Simulation summary

We ran MACE-MPA-0 (machine-learned potential) on LaBaC [P4/nmm, tetragonal] and found that its formation energy is 0.19 eV/atom.
We ran PET-OMat-S (machine-learned potential) on CoIr2Nb [Ama2, orthorhombic] and found that its formation energy is -0.45 eV/atom.
We ran WC on Ir2MnV [P4/mmm, tetragonal] (remark: doubtful: it includes the strain energy of another functional's geometry) and found that its formation energy is -0.41 eV/atom.
We ran LAK on Sr2GeO4 [I4/mmm, tetragonal] (remark: doubtful: it includes the strain energy of another functional's geometry) and found that its formation energy is -2.70 eV/atom.
We ran PBEsol on HgRb2F6 [Fm-3m, cubic] and found that its formation energy is -1.78 eV/atom.
When Ta3As2 [P4/m, tetragonal] is calculated with rSCAN (remark: doubtful: it includes the strain energy of another functional's geometry), the formation energy is -0.47 eV/atom.
We ran PBEsol on BiAlS2 [P2/c, monoclinic] and found that its formation energy is -0.81 eV/atom.
Experimentally, CaO (lime, Fm-3m) has a formation enthalpy of -635.09 kJ/mol (298 K, calorimetry). When CaO [Pm-3m, cubic] is calculated with revTPSS, the formation energy is -2.56 eV/atom.